Calculated properties

MS-B86bl gives a (100) slab of MgPtGa3 in I4mm (slab thickness = 7.6 Å) a calculated band gap of 0.00 eV. hybrid DFT (HSE06) gives a (001) slab of Ta11Ru in Immm (slab thickness = 13.7 Å) a calculated band gap of 0.00 eV. DFT (LDA) gives Y3PdAl3Si2 in P-62m a calculated band gap of 0.00 eV. hybrid DFT (HSE06) gives the (11-20) surface of MgCd3S2Se2 in R3m (10.5 Å film) a calculated band gap of 2.50 eV. hybrid DFT (HSE06) gives the (11-20) surface of BaMnWO6 in P312 (7.6 Å film) a calculated band gap of 2.84 eV. DFT-PBEsol predicts that LuSc3CS3 in Amm2 has a calculated band gap of 0.00 eV. hybrid DFT (HSE06) gives CaLaAsSe in R3m a calculated band gap of 1.33 eV. rMS-RPBEl gives a (010) slab of Nb2AsP in Imm2 (slab thickness = 15.3 Å) a calculated band gap of 0.00 eV. r2SCAN+D4 gives a (010) slab of CdGa4Bi4S in R3m (slab thickness = 6.6 Å) a calculated band gap of 0.39 eV. HISS predicts that Rb3TiCl6 in R-3 has a calculated band gap of 4.20 eV. HSE12 gives Cu3AgHg2Sn2Te8 in C2 a calculated band gap of 0.61 eV. hybrid DFT (HSE06) gives a (100) slab of Nb2TiMoC4 in I-4m2 (slab thickness = 6.6 Å) a calculated band gap of 0.00 eV. TPSS predicts that Sr2SnBiO6 in Fm-3m has a calculated band gap of 0.00 eV. DFT (r2SCAN) gives a (110) slab of Nb3W4Mo in P4mm (slab thickness = 6.7 Å) a calculated band gap of 0.00 eV. hybrid DFT (HSE06) predicts that a (10-10) slab of dihafnium nitride in P-3m1 (slab thickness = 13.9 Å) has a calculated band gap of 0.00 eV. hybrid DFT (HSE06) gives Ag2HgSiOTeSe2 in Cm a calculated band gap of 0.98 eV.